Calculated properties

Task: estimate the PBE0-D3(BJ) on r²SCAN+rVV10 geometries result for one HF molecule in low-density non-crystalline SiO₂ (at the bottleneck of one simulation cell, centered 2.9 Å from the nearest atom of the unperturbed glass, shortest guest–host contact H···O 2.25 Å) (remark: not checked against measurements; the glass is a bond-switching model; a lower path may be missing).
Answer: energy barrier for permeation from the gas phase to the highest saddle point on the most favourable path through the glass -0.18 eV and diffusion energy barrier ΔE_diff (top of the easiest pathway through the glass, with the lowest-energy site as zero) 0.21 eV

Task: estimate the r²SCAN on r²SCAN+rVV10 geometries result for one CH4 molecule in amorphous organosilicate dielectric (SiCOH) averaging 0.67 methyl groups per silicon atom (simulated as Si₂₇C₁₈O₄₅H₅₄) (in the limiting constriction of one cell, whose centre lies 1.4 Å from the nearest atom of the undistorted network, shortest contact 2.01 Å for H···H) (remark: not checked against measurements; the glass is a bond-switching model; what the saddle joins is unconfirmed; the barrier is only a lower bound for its path; one of the path's saddles is unconfirmed, so the barrier may be too low; a lower path may be missing).
Answer: energy barrier for permeation from the gas phase to the highest saddle point on the most favourable path through the glass 0.66 eV and diffusion energy barrier ΔE_diff (top of the easiest pathway through the glass, with the lowest-energy site as zero) 0.68 eV